Calculated properties

## gas-phase dissociative ionization e⁻ + AlMe(NEtMe) → AlMe + NEtMe⁺ (rearranged) + 2 e⁻
r2SCAN-D4//ωB97X-D3(BJ) results
remark: not checked against measurements
thermochemical threshold energy at 0 K: 7.83 eV

## the gas-phase dissociative ionization e⁻ + Zr(iPr)(OMe)3 → Zr(OMe)3⁺ + iPr + 2 e⁻
ωB97M-V//ωB97X-D3(BJ) results
remark: not checked against measurements
thermochemical threshold energy at 0 K: 8.53 eV